1. orthorhombic Cs2RuF2IBr3 (#42): DFT-PBEsol ΔHf -1.49 eV per atom
2. rhombohedral Zr3TaN4 (#166), point defect V_N^{0} (next to 6 Zr), 32-atom simulation cell, with respect to the elemental phases: MACE-MPA-0 (machine-learned potential) formation enthalpy 2.75 eV
3. cubic RhBiS (#198), point defect Pb_Bi, substituted fraction x = 1/8: DFT-PBEsol substitution energy E_sub 0.47 eV
4. monoclinic Na2Sb2Se3S (#6): DFT-r2SCAN ΔHf -0.73 eV per atom
5. monoclinic Al3GaSb4O16 (#5): DFT-r2SCAN orientationally averaged effective hole mass (harmonic average) 2.378 m_e, energy relative to the composition-weighted average of GaSbO4 and AlSbO4 in their Pnc2 forms 1.480 meV atom⁻¹
6. monoclinic Cd3SSe2 (#9), (010) slab, d_slab = 6.4 Å: DFT-PBEsol electron affinity χ 4.15 eV
7. orthorhombic PtZnCo7 (#44): DFT-r2SCAN (remark: doubtful: it includes the strain energy of another functional's geometry) ΔHf -0.03 eV per atom
8. tetragonal Ba2SrCaO4 (#123): HSE12 (remark: doubtful: it includes the strain energy of another functional's geometry) energy relative to the composition-weighted average of Sr3CaO4 and Ba3CaO4 in their Pm-3m forms 29.93 meV atom⁻¹